LDA run on MoReS6Ta, two-dimensional (2D) nanosheet finished: ionization energy = 5.80 eV
LAK run on orthorhombic AsGaInP (100) (No. 25), 10.1 Å slab finished: ionization energy = 5.27 eV
r2SCAN run on tetragonal N2SrTi (100) (No. 129), 5.8 Å slab finished: ionization energy = 3.37 eV
LDA run on S4Se2Sn3, two-dimensional (2D) nanosheet finished: ionization energy = 6.59 eV
HSE06+D3(BJ) run on NiSe2 (P-3m1), sheet, 1 layer (remark: doubtful: this k-mesh is coarse for a metal) finished: ionization energy = 5.23 eV
r2SCAN+D3(BJ) run on monoclinic HSe2Y (No. 11), two-dimensional (2D) nanosheet, 1 layer thick finished: ionization energy = 6.25 eV
r2SCAN run on orthorhombic Ba2HfOS3 (010) (No. 71), 10.0 Å slab finished: ionization energy = 4.51 eV
LDA run on orthorhombic In2S3 (No. 55), two-dimensional (2D) nanosheet, 1 layer thick finished: ionization energy = 6.54 eV
HSE06 run on Bi2SbScSe6, two-dimensional (2D) nanosheet (remark: doubtful) finished: ionization energy = 6.09 eV
HISS+SOC run on BaPbHgO2Br2 (Cm), (010) surface, 4.1 Å film finished: ionization energy = 6.96 eV
r2SCAN+rVV10 run on hexagonal TeZn (11-20) (No. 181), 11.4 Å slab finished: ionization energy = 5.03 eV; vs experiment: TeZn (phase not stated): ionisation energy 5.76 eV (photothreshold)
HSE06 run on RbAg2Cl3, (010) film, about 8 Å thick (on the ordered crystal's own axes) finished: ionization energy = 6.51 eV
vdW-DF-C09 run on Hf2Zr3S7Se3, V substituting for Hf (next to 2 S and 4 Se) in a sheet, 1 in 4 finished: ionization energy = 5.82 eV
r2SCAN run on trigonal GaIn2NSb2 (11-20) (No. 156), 4.1 Å slab finished: ionization energy = 5.27 eV
HSE06+D3 run on rhombohedral At2Cd (No. 166), two-dimensional (2D) nanosheet, 1 layer thick finished: ionization energy = 6.37 eV
HISS run on triclinic SScSe (110) (No. 2), 11.5 Å slab finished: ionization energy = 6.86 eV
PBEsol run on orthorhombic As3Ga2In3Sb2 (010) (No. 44), 4.3 Å slab finished: ionization energy = 4.55 eV
r2SCAN run on tetragonal Al2SeSi (110) (No. 122), 4.0 Å slab finished: ionization energy = 5.43 eV
HISS run on orthorhombic GaIn3N5Sc (100) (No. 44), 3.4 Å slab (remark: doubtful: the cells may differ in a second way, such as a distortion that only some of them made, so their differences needn't come from the stated change) finished: ionization energy = 5.68 eV
r2SCAN+rVV10 run on SbScSe2Te, two-dimensional (2D) nanosheet (remark: doubtful) finished: ionization energy = 5.00 eV
HSE06 run on monoclinic CaK2S4Sn2 (010) (No. 12), 4.0 Å slab finished: ionization energy = 5.01 eV
HSE06 run on Cl6Cs2FeLi, (110)-cut slab, thickness ≈ 14 Å, Br substituted for the outermost Cl finished: ionization energy = 6.77 eV
optB88-vdW run on trigonal Br6CaCsSb (11-20) (No. 149), 11.0 Å slab finished: ionization energy = 6.60 eV
PBEsol run on monoclinic Bi3CuO6 (110) (No. 10), 9.5 Å slab finished: ionization energy = 5.30 eV
HLE17 run on SbSeO (C2), sheet, 3 layers finished: ionization energy = 6.41 eV
HSE12 run on monoclinic CKNSe (010) (No. 14), 11.2 Å slab finished: ionization energy = 6.27 eV
HISS+SOC run on orthorhombic CuSe3TlZr (110) (No. 63), 7.4 Å slab finished: ionization energy = 5.93 eV
PBEsol run on tetragonal BNaO4Ti (100) (No. 82), 4.9 Å slab finished: ionization energy = 5.64 eV
LDA run on orthorhombic Hg2MgSe3 (100) (No. 44), 10.8 Å slab finished: ionization energy = 5.64 eV
r2SCAN run on Pb3S2Se (Immm), (100) surface, 8.4 Å film finished: ionization energy = 4.75 eV
rVV10 run on hexagonal AsClTe (No. 186), two-dimensional (2D) nanosheet, 2L (remark: doubtful) finished: ionization energy = 7.30 eV
HSE06 run on rhombohedral AsGaIn3Sb3 (11-20) (No. 160), 8.9 Å slab finished: ionization energy = 5.00 eV